Within TASK, a Si vacancy near the interface of Si4O5N2 on Si(001) (3.4 Å into the Si from interface 1, at a site bonded to 4 Si) (remark: one site in one model; one charge is only metastable; a nearby site is lower; a lower state of another sort isn't counted; a broken-symmetry spin state; the same calculation in HSE06 missed its lab check) is found to have an Et − Ev (+1/0), Si of -0.18 eV.
An O atom (bonded to 3 Ga; 3.67 Å from the defect) at an O vacancy holding one H (charge +1; as H on metal; the missing O was bonded to 1 In and 3 Ga; nearest metals Ga at 1.9 Å, Ga at 1.9 Å, Ga at 2.2 Å, In at 2.3 Å and Ga at 3.4 Å) in amorphous ternary oxide containing indium and gallium in a mole ratio of 1 to 2 was studied in HSE06 on r2SCAN geometries (remark: such values missed their lab check; a learned potential made the glass), where its ¹⁷O quadrupole coupling constant (C_Q) equals 4.60 MHz.
Within r2SCAN on HSE06 geometries, aluminum substituting for germanium in α-quartz germanium oxide (charge 0, spin 1/2, about C1 symmetry, nucleus: Al with 4 O at 1.70 to 1.87 Å, part of the defect, 1.87 Å from the atom with the most spin) (remark: HSE06, which gave the structure, may spread the hole too far; the isotropic part lacks core polarization) is found to have an isotropic ²⁷Al HFCC of -26.6 MHz and a ²⁷Al anisotropic hyperfine constant b (A∥ = a + 2b) of 0.51 MHz.
Within HSE06 on r2SCAN+rVV10 geometries, Al/H co-substituted polar orthorhombic Hf0.5Zr0.5O2, Al at 3.12% of the cation sublattice and H at 1.56% of the anion sublattice (zero stress, single Zr16Hf15AlO63H SQS cell, homogeneous polarization switching with polar and spacer layers interchanged) (remark: another path to the same state is lower) is found to have a calculated bandgap energy (at the transition state) of 6.1 eV.
The reaction N-AlMeCl* + N → N-AlCl(CH2)* + NH (hydrogen abstraction by a radical; following N-H* + AlMe2Cl → N-AlMeCl* + CH4; the grafted Al is bonded to one N and one NH2 of the surface) on (10-10) face of AlN with all outermost Al singly NH2-terminated and all outermost N singly H-terminated (lateral cell size 0.93 nm²) was studied in rev-vdW-DF2//r2SCAN+rVV10 (remark: not checked against measurements), where its energy of the separated products relative to the separated reactants equals 0.71 eV.
Within HISS, V_O defect in amorphous In-Sn-Zn oxide, In/Sn/Zn = 4/1/1 (site-averaged, Fermi level at the conduction band minimum (n-type limit), ½O2 reference) (remark: a learned potential made the glass; not checked against measurements; some of its traps are shallow in r2SCAN, and may ionise in a larger cell; at some sites another trap is over 1 eV lower) is found to have an E_form, charge state 0 of 3.70 eV.
a freestanding (001)-oriented ZrO2 thin film 6 cation layers thick, cut from the ferroelectric orthorhombic Pca2_1 phase (polar axis c, 1×2 cell, 2 OH⁻ on the positive face and 2 H⁺ on the negative face, doped with 1 Sn for Zr per 53 Å² cell, dopants in the middle layers) was studied in LDA on r2SCAN+rVV10 geometries (remark: not checked against measurements), where its solution energy (taking up rutile SnO2 and giving off monoclinic ZrO2) equals 0.370 eV per Sn.
Within ωB97M-V//r2SCAN+rVV10, the reaction Ni(PMe3)2* + 2 F* → Ni vacancy + NiF2(PMe3)2(g) at a top Ni atom (originally bonded to 5 F) on (110) facet of NiF2 (A = 1.20 nm² per surface cell) (remark: not checked against measurements) is found to have an E_des of the etch product of 4.52 eV.
a Si dangling bond back-bonded to two O atoms and one Si atom near the SiO2/Si0.75Ge0.25(110) interface (Si0.75Ge0.25 strained to Si) (1.4 Å into the amorphous SiO2 from interface 1, total charge 0, reaction: Si• + NH3 → Si-NH2 + H) was studied in RPBE + transition-state theory with a kT/h prefactor (remark: one path at one site in one model; the bonds that change differ from those named; the released atom ends up bonded, not free; only one step of a longer route, starting from an intermediate; not checked against measurements), where its common logarithm of the zero-point-corrected back-reaction rate in s⁻¹ at 125 °C equals 6.7 and its common logarithm of the zero-point-corrected back-reaction rate in s⁻¹ at 400 °C equals 9.5.
Within DFT-PBEsol, anatase TiO2 with 1 Ce for Ti in 16 formula units (stress-free) (remark: the same calculation in r2SCAN+rVV10 missed its lab check; the rutile cell can't hold a distortion that may lower it; these methods wrongly put other TiO2 phases below rutile) is found to have a ΔE vs. rutile of -51.7 meV per formula unit.
the gas-phase abstraction reaction between Al(N(CH3)2)3 and chlorine atoms producing Al(CH3NCH2)(N(CH3)2)2 plus HCl was studied in ωB97X-D3(BJ), where its Hirshfeld charge of Al in the first product equals 0.59 e, its d(Cl–H) of the new bond in the second product equals 1.28 Å, its Mayer bond order of the new Cl-H bond in the second product equals 0.99 and its q(Cl) (Hirshfeld, second product) equals -0.13 e.
Within DFT-PBEsol, a single Hf adatom at an A step (with a square microfacet) of Ir(111) (remark: the same calculation in r2SCAN+rVV10 missed its lab check on metal adatoms) is found to have an E_ads at the step foot (vs. free atom, negative = bound) of -9.886 eV.
Within DFT-r2SCAN, a defect pair of scandium substituting for magnesium and a hydrogen interstitial defect in magnesia (MgO) [Fm-3m, No. 225] (charge 0, C3v symmetry, atom: the defect's H, with 1 Sc, 3 Mg and 4 O as neighbours) is found to have a maximum eigenvalue of the atom's 3×3 on-site Hessian block (all other atoms frozen) of 13.9 eV/Å², a self-force constant along the middle principal axis with the rest of the lattice frozen of 9.19 eV/Å², a self-force constant along the softest principal axis with the rest of the lattice frozen of 9.17 eV/Å² and a harmonic zero-point energy difference (H minus D) of 91 meV.
A surface Si atom (bonded to O and 2 C, and to O of the adsorbate; 1.8 Å below the adsorbate-free surface's top heavy atom) beside reacted O3 (turned into CH3O3 (with CH3 from the slab, on Si)) on a-SiO2 with 2.1 OSiMe3/nm² and 2.1 OH/nm² (adsorption density 0.69 nm⁻²) was studied in r2SCAN+rVV10 (remark: one small patch, and a learned potential made the glass; the surface is metastable, as it has a lower form; other products may be lower), where its interatomic distance between bonded Si and O atoms equals 1.64 Å, its interatomic distance between bonded Si and C atoms equals 1.85 Å and its Si–O(ads) bond length equals 1.68 Å.
The band of the umbrella of CH3 bonded to Si (3 modes per cell) at the reacting site after the step SiMe3(NMe2) → SiMe3* + NMe2* on clean InP(110) slab (A_cell = 1.5 nm²) was studied in rev-vdW-DF2 (remark: not checked against measurements; the product may have lower forms), where its IR intensity per cell from the dynamic dipole normal to the surface equals 8.2 km/mol.
An O atom (neighbours Ga at 1.84 Å (which has 4 O), Ga at 1.89 Å (4 O), Zn at 1.96 Å (4 O)) in amorphous In-Ga-Zn-O (In:Ga:Zn = 1:4:1) (undefected host, quenched structure no. 7, broadening width 1 eV, energies corrected to reproduce the experimental peak in ZnO) was studied in r2SCAN with half a core hole (remark: not checked against measurements; a learned potential made the glass), where its cross section at the 1st of 3 maxima in the O K-edge NEXAFS spectrum equals 1.17 Mb, its O K-edge absorption cross section at the 2nd of 3 peaks equals 1.33 Mb and its oxygen K-edge X-ray absorption cross section at peak 3 of 3 equals 1.08 Mb.